First-principles data

compound & functional & remark & adsorption energy from the free atom, once it has entered or rearranged the surface [eV] \\
\hline
one Co ad-atom on Co(0001), θ_Cl = 1/4 & RPBE & the same calculation in r2SCAN+rVV10 missed its lab check on metal adatoms; the added element's arrangement is assumed; one such structure, met by chance & -3.585 \\
isolated Rh adatom at the B-type step (triangular microfacet) on Al(111) & r2SCAN+rVV10 & this method missed its lab check on metal adatoms; one such structure, met by chance & -7.347 \\
isolated Ta adatom at the B-type step (triangular microfacet) on Mg(0001) & r2SCAN+rVV10 & this method missed its lab check on metal adatoms; one such structure, met by chance & -5.435 \\
a single Ti adatom on Au(111) under 3% of biaxial compression & r2SCAN+rVV10 & this method missed its lab check on metal adatoms; probably depends on the cell's size; one such structure, met by chance & -4.952 \\